## amorphous InGaZnO_x (In/Ga/Zn molar ratio 1/3/2), Ga atom (bonded to 4 O; 3.85 Å from the defect) at an O vacancy holding two H (charge +2; as one H on metal and a hydroxyl; the missing O was bonded to 1 Ga and 3 Zn; nearest metals Ga at 1.7 Å, Zn at 2.1 Å, Zn at 2.2 Å, Zn at 2.7 Å and Ga at 3.0 Å)
HSE06 on r²SCAN geometries results
remark: such values missed their lab check; a learned potential made the glass; includes a lasting rearrangement of the glass
⁷¹Ga C_Q: -16.0 MHz

## low-density a-InGaZnO<sub>4</sub> model with ρ = 4.75 g·cm⁻³, Ga atom (neighbours O at 1.81, 1.85 and 1.87 Å; H at 1.60 Å; nearest metal Zn at 2.84 Å; 1.6 Å from the defect) at an O vacancy holding one H (charge -1; as H on metal; the missing O was bonded to 2 In and 1 Ga; nearest metals Ga at 1.8 Å, In at 2.2 Å, Zn at 2.7 Å, Ga at 3.0 Å and In at 3.2 Å)
HSE06 on r²SCAN geometries results
remark: such values missed their lab check; a learned potential made the glass; it may ionize in a larger cell; metals trap two of the electrons, and in HSE06 such forms are almost never as stable as charge +1
⁷¹Ga C_Q: -12.4 MHz
quadrupolar asymmetry: 0.75

## glassy Ga<sub>2</sub>O<sub>3</sub>, Ga atom (bonded to 4 O; 3.50 Å from the defect) at interstitial H (charge -1; as a hydroxyl; nearest metals Ga at 2.4 Å, Ga at 2.4 Å, Ga at 2.8 Å, Ga at 3.2 Å and Ga at 3.4 Å)
HSE06 on r²SCAN geometries results
remark: such values missed their lab check; a learned potential made the glass; metals trap two of the electrons, and in HSE06 such forms are almost never as stable as charge +1; includes a lasting rearrangement of the glass
⁷¹Ga C_Q: 16.1 MHz

## amorphous InGaZnO_x (In/Ga/Zn molar ratio 2/1/1), Ga atom (bonded to 4 O; 3.71 Å from the defect) at an O vacancy holding one H (charge +1; as H on metal; the missing O was bonded to 1 In, 1 Ga and 1 Zn; nearest metals Ga at 1.8 Å, In at 2.3 Å, Zn at 2.6 Å, Ga at 3.3 Å and Zn at 3.5 Å)
LAK on r²SCAN geometries results
remark: such values missed their lab check; a learned potential made the glass; the sign means little, as η is near 1
⁷¹Ga C_Q: 12.8 MHz

## amorphous InGaZnO_x (In/Ga/Zn molar ratio 1/1/2), Ga atom (bonded to 4 O; 3.59 Å from the defect) at an O vacancy holding one H (charge -1; as H on metal; the missing O was bonded to 3 In and 1 Zn; nearest metals Zn at 1.9 Å, In at 2.2 Å, In at 2.6 Å, In at 3.1 Å and Zn at 3.7 Å)
LAK on r²SCAN geometries results
remark: such values missed their lab check; a learned potential made the glass; metals trap two of the electrons, and in HSE06 such forms are almost never as stable as charge +1; includes a lasting rearrangement of the glass
⁷¹Ga C_Q: -13.1 MHz

## amorphous InGaZnO_x (In/Ga/Zn molar ratio 1/2/1), Ga atom (bonded to 4 O at 1.81 to 1.88 Å), defect-free, quenched sample 4
DFT (r2SCAN) results
remark: such values missed their lab check; a learned potential made the glass
⁷¹Ga C_Q: 12.1 MHz
quadrupolar asymmetry: 0.83

## a-In-Ga-O (cation ratio In:Ga = 2:1), Ga atom (bonded to 4 O; 3.54 Å from the defect) at an O vacancy (charge +2; the missing O was bonded to 3 In and 1 Ga; nearest metals Ga at 2.1 Å, In at 2.4 Å, In at 2.6 Å, Ga at 3.2 Å and In at 3.3 Å)
DFT (r2SCAN) results
remark: such values missed their lab check; a learned potential made the glass
⁷¹Ga C_Q: 22.1 MHz
quadrupolar asymmetry: 0.48

## a-In-Ga-O (cation ratio In:Ga = 1:1), Ga atom (bonded to 5 O at 1.85 to 2.14 Å), defect-free, quenched sample 4
HSE06 on r²SCAN geometries results
remark: such values missed their lab check; a learned potential made the glass
⁷¹Ga C_Q: -15.3 MHz